DFT results

* C10H28Cl4P4Si [P-1]: r2SCAN with spin–orbit coupling energy separation of the spin-split valence bands 0.00 meV, valence-band linear Rashba/Dresselhaus spin-splitting coefficient 0.00 eV Å, conduction band spin-splitting energy 0.00 meV, k-linear conduction-band spin-splitting coefficient 0.00 eV Å
* SrRaI4 [R-3m]: r2SCAN with spin–orbit coupling energy separation of the spin-split valence bands 0.00 meV, valence-band linear Rashba/Dresselhaus spin-splitting coefficient 0.00 eV Å, conduction band spin-splitting energy 0.00 meV, k-linear conduction-band spin-splitting coefficient 0.00 eV Å
* ZrCaCl6 [C2/m]: r2SCAN with spin–orbit coupling energy separation of the spin-split valence bands 0.00 meV, valence-band linear Rashba/Dresselhaus spin-splitting coefficient 0.00 eV Å, conduction band spin-splitting energy 0.00 meV, k-linear conduction-band spin-splitting coefficient 0.00 eV Å
* BaZn2(BO3)2 [P-1]: r2SCAN with spin–orbit coupling energy separation of the spin-split valence bands 0.00 meV, valence-band linear Rashba/Dresselhaus spin-splitting coefficient 0.00 eV Å, conduction band spin-splitting energy 0.00 meV, k-linear conduction-band spin-splitting coefficient 0.00 eV Å
* SnZnLa2S5 [Cmc21]: r2SCAN with spin–orbit coupling energy separation of the spin-split valence bands 5 meV, conduction band spin-splitting energy 0.00 meV
* NbBiSrO6 [P-31c]: r2SCAN with spin–orbit coupling energy separation of the spin-split valence bands 0.00 meV, valence-band linear Rashba/Dresselhaus spin-splitting coefficient 0.00 eV Å, conduction band spin-splitting energy 0.00 meV, k-linear conduction-band spin-splitting coefficient 0.00 eV Å
* AlYBa2Te5 [Cmc21]: r2SCAN with spin–orbit coupling energy separation of the spin-split valence bands 0.00 meV, valence-band linear Rashba/Dresselhaus spin-splitting coefficient 0.06 eV Å, conduction band spin-splitting energy 0.00 meV
* TiBaTeO6 [P312]: r2SCAN with spin–orbit coupling energy separation of the spin-split valence bands 5 meV, valence-band linear Rashba/Dresselhaus spin-splitting coefficient 0.09 eV Å, conduction band spin-splitting energy 0.00 meV
* BaAsS2 [C2]: r2SCAN with spin–orbit coupling energy separation of the spin-split valence bands 3 meV, valence-band linear Rashba/Dresselhaus spin-splitting coefficient 0.06 eV Å, conduction band spin-splitting energy 0.00 meV, k-linear conduction-band spin-splitting coefficient 0.15 eV Å
* C18H5F5 [P-1]: r2SCAN with spin–orbit coupling energy separation of the spin-split valence bands 0.00 meV, valence-band linear Rashba/Dresselhaus spin-splitting coefficient 0.00 eV Å, conduction band spin-splitting energy 0.00 meV, k-linear conduction-band spin-splitting coefficient 0.00 eV Å
* CaKI2Br [P21/m]: r2SCAN with spin–orbit coupling energy separation of the spin-split valence bands 0.00 meV, valence-band linear Rashba/Dresselhaus spin-splitting coefficient 0.00 eV Å, conduction band spin-splitting energy 0.00 meV, k-linear conduction-band spin-splitting coefficient 0.00 eV Å
* NpMg2LiO6 [R3]: r2SCAN with spin–orbit coupling energy separation of the spin-split valence bands 70 meV, conduction band spin-splitting energy 34 meV
* V2SnBaO8 [C2/m]: r2SCAN with spin–orbit coupling energy separation of the spin-split valence bands 0.00 meV, valence-band linear Rashba/Dresselhaus spin-splitting coefficient 0.00 eV Å, conduction band spin-splitting energy 0.00 meV, k-linear conduction-band spin-splitting coefficient 0.00 eV Å
* C19H14F3OP [P-1]: r2SCAN with spin–orbit coupling energy separation of the spin-split valence bands 0.00 meV, valence-band linear Rashba/Dresselhaus spin-splitting coefficient 0.00 eV Å, conduction band spin-splitting energy 0.00 meV, k-linear conduction-band spin-splitting coefficient 0.00 eV Å
* Ga2S3 [Imm2]: r2SCAN with spin–orbit coupling energy separation of the spin-split valence bands 0.00 meV, conduction band spin-splitting energy 0.00 meV
* Mg2C3 [C2/m]: r2SCAN with spin–orbit coupling energy separation of the spin-split valence bands 0.00 meV, valence-band linear Rashba/Dresselhaus spin-splitting coefficient 0.00 eV Å, conduction band spin-splitting energy 0.00 meV, k-linear conduction-band spin-splitting coefficient 0.00 eV Å
* RbKC2 [Pnma]: r2SCAN with spin–orbit coupling energy separation of the spin-split valence bands 0.00 meV, valence-band linear Rashba/Dresselhaus spin-splitting coefficient 0.00 eV Å, conduction band spin-splitting energy 0.00 meV, k-linear conduction-band spin-splitting coefficient 0.00 eV Å
* CuYBaSeS2 [Cmcm]: r2SCAN with spin–orbit coupling energy separation of the spin-split valence bands 0.00 meV, valence-band linear Rashba/Dresselhaus spin-splitting coefficient 0.00 eV Å, conduction band spin-splitting energy 0.00 meV, k-linear conduction-band spin-splitting coefficient 0.00 eV Å
* SrYAlS4 [P21/m]: r2SCAN with spin–orbit coupling energy separation of the spin-split valence bands 0.00 meV, valence-band linear Rashba/Dresselhaus spin-splitting coefficient 0.00 eV Å, conduction band spin-splitting energy 0.00 meV, k-linear conduction-band spin-splitting coefficient 0.00 eV Å
* In4B6O15 [R3]: r2SCAN with spin–orbit coupling energy separation of the spin-split valence bands 3 meV, conduction band spin-splitting energy 0.00 meV
* NbLa3O4S3 [Pna21]: r2SCAN with spin–orbit coupling energy separation of the spin-split valence bands 0.00 meV, valence-band linear Rashba/Dresselhaus spin-splitting coefficient 0.08 eV Å, conduction band spin-splitting energy 0.00 meV
* AcH3F6 [R3m]: r2SCAN with spin–orbit coupling energy separation of the spin-split valence bands 0.00 meV, conduction band spin-splitting energy 0.00 meV
* C10H22Cl6Ga2Se2 [P-1]: r2SCAN with spin–orbit coupling energy separation of the spin-split valence bands 0.00 meV, valence-band linear Rashba/Dresselhaus spin-splitting coefficient 0.00 eV Å, conduction band spin-splitting energy 0.00 meV, k-linear conduction-band spin-splitting coefficient 0.00 eV Å
* ordered Mg0.25Cd0.75O [Cmmm]: r2SCAN with spin–orbit coupling energy separation of the spin-split valence bands 0.00 meV, valence-band linear Rashba/Dresselhaus spin-splitting coefficient 0.00 eV Å, conduction band spin-splitting energy 0.00 meV, k-linear conduction-band spin-splitting coefficient 0.00 eV Å